[harmonic transition-state theory on RPBE//rev-vdW-DF2] CO(ads) → C(ads) + O(ads) on Rh(100): log10 of the forward rate constant in s⁻¹ (200 °C) = -11.9, log10 of the forward rate constant in s⁻¹ (300 °C) = -7.7, log10 of the forward rate constant in s⁻¹ (400 °C) = -4.8, log10 of the backward rate constant in s⁻¹ (300 °C, per site at unit coverages) = -2.0, log10 of the reaction probability per collision from the gas (300 °C) = -9.4
[harmonic transition-state theory on RPBE//rev-vdW-DF2] reaction Co(tmeda)Cl* + Al(CH3)3Cl* → Co(tmeda)(CH3)Cl* + Al(CH3)2Cl* on Co(0001), tmeda: tetramethylethylenediamine (remark: a pose with a barely broken bond is lower; a bond is so stretched that an adsorbate may be little more than its pieces; the barrier may be far too high, as the path may not begin at the reactant's lowest pose; the path's real top is probably higher; only an estimate, as no saddle converged; a reactant or product has no intact minimum): log10 of the forward rate constant in s⁻¹ (200 °C, per site at unit coverages) = -2.2, log10 of the forward rate constant in s⁻¹ (300 °C, per site at unit coverages) = 0.1, log10 of the forward rate constant in s⁻¹ (400 °C, per site at unit coverages) = 1.8
[harmonic transition-state theory on optB88-vdW//rev-vdW-DF2] surface reaction Mo(CO)5* → Mo(CO)4* + CO* on tetragonal MoSi2(110) (Mo/Si termination) (remark: the same calculation in rev-vdW-DF2 missed its lab check on barriers; a pose with a barely broken bond is lower; the barrier may be far too high, as the path may not begin at the reactant's lowest pose; no saddle, as the path falls straight to the products): log10 of the forward rate constant in s⁻¹ (200 °C) = 11.3, log10 of the forward rate constant in s⁻¹ (300 °C) = 11.8, log10 of the forward rate constant in s⁻¹ (400 °C) = 12.1
[harmonic transition-state theory on rev-vdW-DF2] Si3H8* → SiH3SiHSiH3* + H* on Si-terminated C54-TiSi2(111) with 5.9 I/nm² preadsorbed, 1.36 nm² cell (remark: this method missed its lab check on clean surfaces' barriers; it may split as it lands; the layer has a lower arrangement that the search missed): log10 of the forward rate constant in s⁻¹ (200 °C) = -0.3, log10 of the forward rate constant in s⁻¹ (300 °C) = 1.7, log10 of the forward rate constant in s⁻¹ (400 °C) = 3.1
[harmonic transition-state theory on optB88-vdW//rev-vdW-DF2] Al(CH3CH(CH2)CH3)2F → Al(CH3CH(CH2)CH3)F + CH3CH(CH2)CH3 (all species adsorbed, NiAl(100), Al termination) (remark: the same calculation in rev-vdW-DF2 missed its lab check on barriers; the barrier may be far too high, as the top wasn't joined to the reactant; no saddle, as the path falls straight to the products): log10 of the forward rate constant in s⁻¹ (200 °C) = 8.2, log10 of the forward rate constant in s⁻¹ (300 °C) = 8.9, log10 of the forward rate constant in s⁻¹ (400 °C) = 9.4, log10 of the backward rate constant in s⁻¹ (300 °C, per site at unit coverages) = 5.3, log10 of the reaction probability per collision from the gas (300 °C) = 0.0
[harmonic transition-state theory on r2SCAN+rVV10//rev-vdW-DF2] NH* → H* + N* on D0₂₃-ZrAl3(110), Al termination (remark: the same calculation in rev-vdW-DF2 missed its lab check on barriers): log10 of the forward rate constant in s⁻¹ (200 °C) = -1.6, log10 of the forward rate constant in s⁻¹ (300 °C) = 1.0, log10 of the forward rate constant in s⁻¹ (400 °C) = 2.8, log10 of the backward rate constant in s⁻¹ (300 °C, per site at unit coverages) = 1.7
[harmonic transition-state theory on RPBE//rev-vdW-DF2] *AlBr2 → *AlBr + *Br over W(110) (remark: a bond is so stretched that an adsorbate may be little more than its pieces): log10 of the forward rate constant in s⁻¹ (200 °C) = 12.2, log10 of the forward rate constant in s⁻¹ (300 °C) = 12.2, log10 of the forward rate constant in s⁻¹ (400 °C) = 12.2
[harmonic transition-state theory on optB88-vdW//rev-vdW-DF2] the reaction CH3CH(CH3)OH* → CH3CH(CH3)O* + H* on Mo(110) precovered with 2.9 (CH3)3CN per nm², 1.75 nm² cell (remark: the same calculation in rev-vdW-DF2 missed its lab check on clean surfaces' barriers; may be too fast, as any rise to the separated fragments isn't counted): log10 of the forward rate constant in s⁻¹ (200 °C) = 11.1, log10 of the forward rate constant in s⁻¹ (300 °C) = 11.3, log10 of the forward rate constant in s⁻¹ (400 °C) = 11.4
[harmonic transition-state theory on rev-vdW-DF2] surface decomposition of CH3C(C)CH2* to CH3C(C)CH* + H* on the Si termination of Mo5Si3(110) (remark: this method missed its lab check on barriers): log10 of the forward rate constant in s⁻¹ (200 °C) = 1.3, log10 of the forward rate constant in s⁻¹ (300 °C) = 3.6, log10 of the forward rate constant in s⁻¹ (400 °C) = 5.1, log10 of the backward rate constant in s⁻¹ (300 °C, per site at unit coverages) = 3.5
[harmonic transition-state theory on optB88-vdW//rev-vdW-DF2] the reaction SiHI2* → SiHI* + I* on Si-terminated TiSi(210) (axes b < c < a) (remark: the same calculation in rev-vdW-DF2 missed its lab check on barriers; a bond is so stretched that an adsorbate may be little more than its pieces; no saddle, as the path falls straight to the products): log10 of the forward rate constant in s⁻¹ (200 °C) = 11.8
[harmonic transition-state theory on rev-vdW-DF2] the reaction SiHCl3* → SiCl3* + H* on Si-terminated TaSi2(10-12) precovered with 6.5 I per nm², 1.53 nm² cell (remark: this method missed its lab check on clean surfaces' barriers; the surface itself rearranges; an adsorbed state may be short-lived; the barrier may be too high, as the path starts above the reactants' lowest state; the layer rearranges into a higher form than its reference, and a lower one may exist; the search may have missed a lower arrangement of the layer; may be too fast, as any rise to the separated fragments isn't counted): log10 of the forward rate constant in s⁻¹ (200 °C) = -19.7, log10 of the forward rate constant in s⁻¹ (300 °C) = -14.3, log10 of the forward rate constant in s⁻¹ (400 °C) = -10.4
[harmonic transition-state theory on rev-vdW-DF2] surface decomposition of AlH(CH3)Cl* to Al(CH3)Cl* + H* on the Al termination of Ni2Al3(10-11) (remark: this method missed its lab check on barriers): log10 of the forward rate constant in s⁻¹ (200 °C) = 8.5, log10 of the forward rate constant in s⁻¹ (300 °C) = 9.3, log10 of the forward rate constant in s⁻¹ (400 °C) = 9.9, log10 of the backward rate constant in s⁻¹ (300 °C, per site at unit coverages) = 10.9, log10 of the reaction probability per collision from the gas (300 °C) = 0.0
[harmonic transition-state theory on r2SCAN+rVV10//rev-vdW-DF2] elementary step NH(ads) + O(ads) → OH(ads) + N(ads) on Ir(100) (remark: the same calculation in rev-vdW-DF2 missed its lab check on barriers): log10 of the forward rate constant in s⁻¹ (200 °C, per site at unit coverages) = 8.1, log10 of the forward rate constant in s⁻¹ (300 °C, per site at unit coverages) = 8.9, log10 of the forward rate constant in s⁻¹ (400 °C, per site at unit coverages) = 9.4, log10 of the backward rate constant in s⁻¹ (300 °C, per site at unit coverages) = 10.6
[harmonic transition-state theory on rev-vdW-DF2] reaction Hf(N(CH3)2)3(NH2)* + H* → Hf(N(CH3)2)2(NH2)* + HN(CH3)2* on Hf/N-terminated HfN(100) (remark: this method missed its lab check on barriers; a much lower path may exist): log10 of the forward rate constant in s⁻¹ (200 °C, per site at unit coverages) = -11.6, log10 of the forward rate constant in s⁻¹ (300 °C, per site at unit coverages) = -7.2, log10 of the forward rate constant in s⁻¹ (400 °C, per site at unit coverages) = -4.2, log10 of the backward rate constant in s⁻¹ (300 °C, per site at unit coverages) = 3.7
[harmonic transition-state theory on rev-vdW-DF2] reaction Cu(cyclo[CH2CH2CHCHCH2CHCHCH])(hfac)* → Cu(hfac)* + cyclo[CH2CH2CHCHCH2CHCHCH]* on Al/Cu-terminated θ-CuAl2(101), hfac: hexafluoroacetylacetonate (remark: this method missed its lab check on barriers; a bond is so stretched that an adsorbate may be little more than its pieces): log10 of the forward rate constant in s⁻¹ (200 °C) = 9.5, log10 of the forward rate constant in s⁻¹ (300 °C) = 10.1, log10 of the forward rate constant in s⁻¹ (400 °C) = 10.4
[harmonic transition-state theory on rev-vdW-DF2] SiH3OCH3* → CH3O* + SiH3* step on the Si-terminated ZrSi2(021) slab (bulk axes ordered c < a < b) (remark: this method missed its lab check on barriers): log10 of the forward rate constant in s⁻¹ (200 °C) = 11.3, log10 of the forward rate constant in s⁻¹ (300 °C) = 11.7, log10 of the forward rate constant in s⁻¹ (400 °C) = 11.9, log10 of the backward rate constant in s⁻¹ (300 °C, per site at unit coverages) = -0.3, log10 of the reaction probability per collision from the gas (300 °C) = -0.1